Calculated properties

Calculations on Kr (Fm-3m) (at 4 GPa) with DFT (LDA) yield a mean electron mass of 0.33 m_e. Experimentally, Kr (solid, Fm-3m) at ambient pressure has an electron mass of 0.5 m_e (from Wannier series of methyl iodide impurity, impurity absorption spectra).
With r2SCAN+rVV10, we obtain for MoW3Se6Te2 (#25) (remark: doubtful: it includes the strain energy of another functional's geometry) an energy of formation of -0.49 eV/atom.
With MACE-MPA-0 (machine-learned potential), we obtain for V2FeNi5 (Cmmm) a volume of 11.3 Å³/atom.
With PET-OMat-S (machine-learned potential), we obtain for SnAl2ZnN4 (#1) a shear modulus (Hill average) of 85.39 GPa, a Young's modulus (Hill average) of 216.6 GPa, a highest zone-centre vibration of the computed cell of 728.0 cm⁻¹, an energy relative to the Pm order with 46% unlike pairs of -5.649 meV/atom, a Poisson's ratio (Hill average) of 0.269 and a longitudinal speed of sound in a polycrystal of 7.341 km/s.
Calculations on Mg2GeTe4 (#121) with DFT-HSE06 yield an energy of formation of -0.59 eV/atom.
With DFT-HSE06, we obtain for MgSr2O2I2 (#12) ((001)-plane biaxial strain: -1%) a computed band gap of 4.48 eV.
Calculations on Co4MoHf5 (#123) (+4.5% [100]/[001] shear strain) with DFT (LDA) yield a net moment of 0.10 μB/atom.
Calculations on TiSnSe2Te2 (P2/m) with rVV10 yield a volume of 28.2 Å³/atom.
With DFT-HSE06, we obtain for Pb4CdSe5 (Immm) a computed smallest direct gap of 1.119 eV.
With B3PW91, we obtain for SiI3F (#62) (at 4.5 GPa) a computed band gap of 4.16 eV.
Calculations on Zn2CdS3 (#156) with DFT-PBEsol yield a lattice constant a of 3.887 Å, a lattice constant c of 9.639 Å, a density of 4.467 g/cm³ and a mean distance to the nearest neighbour of 2.349 Å.
With DFT-PBEsol, we obtain for RuNb7 (#229) a bulk modulus of 201 GPa.
With DFT-HSE06, we obtain for SnMnTl2Te4 (#121) a largest spin moment on one atom of 4.481 μB.
With DFT-HSE06, we obtain for ZnSrSi2O6 (#148) a mean electron mass of 0.53 m_e.
Calculations on rhombohedral dibismuth tritelluride (#166) (uniaxial strain ε = +0.8% along [0001]) with DFT (LDA) yield a computed smallest direct gap of 0.371 eV. In the lab, unstrained Bi2Te3 (R-3m) shows a smallest direct gap of 0.18 eV.
With r2SCAN+D3(BJ), we obtain for Sn3S4Te2 (P3m1) (+2% biaxial strain in the (0001) plane, other dimensions held) a mean distance to the nearest neighbour of 2.696 Å, a shortest distance from Te to its first shell of neighbours of 2.889 Å and a longest distance from Te to its first shell of neighbours of 2.895 Å.